First-principles data

Q: What does DFT-HSE06 give for NaTa3O8 (space group Ibam) (carriers: electrons)?
A: The electron mass in HSE06, in the lightest direction is 0.60 mₑ, the electron mass in HSE06, in the heaviest direction is 2.68 mₑ, the assured density-of-states mass of the electrons in HSE06 is 1.43 mₑ, the complexity factor of the electrons in HSE06 is 1.4, the assured complexity factor of the electrons in HSE06 is 1.4 and the least vertical distance from the electrons' band to the next, near its edge, in HSE06 is 0.84 eV.

Q: What does DFT-r2SCAN give for the (10-1) surface of monoclinic Er2Dy3S6 (space group C2/m, monoclinic)?
A: The adsorption energy of whole H2 in r2SCAN is -0.18 eV.

Q: What does r2SCAN+rVV10 give for orthorhombic HgMg2Se3 (space group Cmc21, orthorhombic)?
A: The binding energy of a hydrogen-like donor is 31.6 meV, the orbital radius of a hydrogen-like donor is 23.7 Å and the static permittivity that screens a point charge is 9.7.

Q: What does DFT-r2SCAN give for the (101) surface of Pb7In16TiO40 (space group Fmm2)?
A: The surface energy is 0.77 J/m².

Q: What does DFT-r2SCAN give for Cu2CdSiSe3S (space group Pmn21)?
A: The formation energy is -0.52 eV per atom.

Task: estimate the DFT-r2SCAN result for CeRhCd (space group P-62m) (remark: the magnetic order is undecided).
Answer: largest atomic moment 0.90 μB, magnetisation 0.17 T and size of the spin polarisation at Fermi level 49 %

Task: estimate the DFT-HSE06 result for α-Cu2BaS2.
Answer: calculated least direct gap 2.07 eV and calculated band gap with spin-orbit coupling 2.06 eV
Experiment gives it a band gap of 2.3 eV (α).

Task: estimate the r2SCAN+rVV10 result for the (311) surface of cubic Laves phase LaAl2 (space group Fd-3m).
Answer: work function 3.30 eV

Q: What does DFT-r2SCAN give for the neutral Vac_O defect in Magnéli phase V5O9?
A: The change of the net moment by a vacancy is 2 μB.

Task: estimate the DFT-r2SCAN result for Na6Sr18PbRu5O36 (space group P-3).
Answer: formation energy -2.40 eV per atom

Task: estimate the DFT-r2SCAN result for the (010) surface of Cu2ZnSiSe2S2 (space group Pmn21).
Answer: ionization energy 5.05 eV

Task: estimate the r2SCAN+rVV10 result for tetragonal AgPdTh4 (space group I422, tetragonal).
Answer: shear modulus 25 GPa and Young's modulus 67 GPa